First-principles data

simple hexagonal graphite (carbon), neutral H interstitial (H_i), 72-atom cell; HSE06; calculated gap between filled and empty levels: 0.000 eV; net spin moment of the cell: 1 μB; largest spin moment on one atom: 0.374 μB
Co4NiSi10 (cobalt nickel silicide) (space group No. 139), Ir atom occupying a Co lattice site (Ir_Co) (site 2 of 2), 25% Ir; PBEsol+DMFT; largest lasting moment of a d shell in the paramagnet: 0.062 μB; largest instantaneous moment of a d shell: 1.280 μB
Zn3Se2Te (space group No. 156), Br atom occupying a Se lattice site (Br_Se) (site 1 of 2), 1 in 8; PBEsol; substitution energy: 1.11 eV
Hf3PtAl3Ge2 (space group P-62m); r2SCAN; lattice constant a: 6.795 Å; lattice constant c: 3.866 Å; density: 10.28 g/cm³; mean distance to the nearest neighbour: 2.630 Å; shortest distance between two atoms: 2.552 Å
Zr4AuGaN2 (zirconium gold gallium nitride) (space group No. 187); PBEsol; elastic constant C33: 276.1 GPa; elastic constant C44: 66.79 GPa; Poisson's ratio (Hill average): 0.308; longitudinal speed of sound in a polycrystal: 5.505 km/s; transverse speed of sound in a polycrystal: 2.897 km/s; elastic Debye temperature: 383.4 K
Ti5NiGa4 (space group P4/mmm), (101) surface, 11.0 Å film; r²SCAN+rVV10 (remark: doubtful); work function: 4.20 eV
Ca6Si2NF (space group No. 225); PBEsol; onset of strong absorption (10 per μm): 0.944 eV; reflectance at 589 nm: 39.81 %; refractive index at 589 nm: 3.550; extinction coefficient at 589 nm: 1.700; refractive index at 193 nm: 0.758; extinction coefficient at 193 nm: 1.441
Al5As3Sb2 (space group No. 8), Sn atom occupying a Sb lattice site (Sn_Sb), 1 in 6; TASK (remark: doubtful: the moment doesn't fit the electron count, so bands are partly filled on this k-mesh); net spin moment of the cell: 0.645 μB; largest spin moment on one atom: 0.155 μB
RhTeBr (space group No. 12), freestanding sheet, 2 layers; rVV10; cleavage energy: 0.43 J/m2
Y2Ni2Sn, (010) film, about 11 Å thick, with Pt for the outermost Ni; HSE06; work function: 3.92 eV
TiCo2Al3 intermetallic (space group No. 123); PBEsol+DMFT; largest lasting moment of a d shell in the paramagnet: 0.299 μB; largest instantaneous moment of a d shell: 1.665 μB; mass enhancement of the quasiparticles: 1.366
Ta2O5 (space group Cmmm), Rh substituting for Ta, 1 in 12; r²SCAN+D3(BJ) (remark: doubtful: it includes the strain energy of another functional's geometry); substitution energy: 9.52 eV